Compound; Space group; System; Method; Remark; Result
SiH2I2* dissociation to SiH2I* + I* on the Ru/Si termination of CsCl-type RuSi(110), Cl-precovered at 7.2 nm⁻²; -; 0.97 nm² of surface per periodic cell; r2SCAN+rVV10//rev-vdW-DF2; "the same calculation in rev-vdW-DF2 missed its lab check on clean surfaces' barriers; the surface itself rearranges; only an estimate, as no saddle converged; it binds differently on the clean surface; the clean surface's value is doubtful"; energy of the transition state less that on the clean surface, both relative to the gas 1.57 eV
the gas-phase ligand exchange Ni(dmap)2 + AlH3 → NiH(dmap) + AlH2(dmap); -; dmap: 1-dimethylamino-2-propoxide; PW6B95-D3(BJ)//ωB97X-D3(BJ); "not checked against measurements; the saddle lies below the separated products; spin-contaminated"; activation enthalpy at 298 K (from separated reactants, singlet path) -160.1 kJ/mol
1L-SnTe in the SnS-type phase; -; at +2% strain along the zigzag axis with the other axis held, in a form with no polar shift, on the polar form's lattice; r2SCAN; not checked against measurements; energy relative to the polar form 47.43 meV per 4-atom cell
an As vacancy with added F near the interface of Al2O3 on cation-terminated In0.5Ga0.5As(001); -; 4.9 Å into the In0.5Ga0.5As from interface 1, the upper cation-terminated (001) face of In0.5Ga0.5As against Al2O3; HISS; "one site in one model; one charge is only metastable; includes a wider rearrangement of the stack; the same calculation in HSE06 missed its lab check"; transition level above valence band of In0.5Ga0.5As (+2/+1) 0.87 eV
a-InGaZnO (In:Ga:Zn = 4:1:1); -; O atom (bonded to 2 In and 2 Ga at 1.84 to 2.50 Å), pristine structure from quench run 6; HSE06 on r2SCAN geometries; "such values missed their lab check; a learned potential made the glass; the sign means little, as η is near 1"; quadrupole coupling C_Q of ¹⁷O 3.64 MHz
reaction Ti(CH3)2Cp2* → Ti(CH3)2(Cp)* + (Cp)* on Si-terminated C54-TiSi2(111) precovered with 8.8 Si per nm²; -; 1.82 nm² of surface per periodic cell; rev-vdW-DF2; "this method missed its lab check on clean surfaces' barriers; a pose with a barely broken bond is lower; an adsorbed state may be short-lived; the search may have missed a lower arrangement of the layer"; activation barrier from the adsorbed reactant 1.29 eV
tetragonal rutile SnO2; -; Cr_{Sn}, charge +2, spin 1, about C2v symmetry, nucleus: Sn with 6 O at 2.02 to 2.21 Å, 4.08 Å from the atom with the most spin, mean of 2 alike; HSE06; the isotropic part lacks core polarization; "isotropic ¹¹⁹Sn hyperfine coupling a 58.5 MHz; axial ¹¹⁹Sn hyperfine coupling b (A∥ = a + 2b) 2.94 MHz"
HfO2; Pca21; W on Hf's site, charge +1, spin 1/2, about C1 symmetry, nucleus: Hf with 7 O at 2.03 to 2.30 Å, 3.93 Å from the atom with the most spin; r2SCAN on HSE06 geometries; the electron may be partly the host's own; net spin on the atom (in its Voronoi cell) 0.006 electrons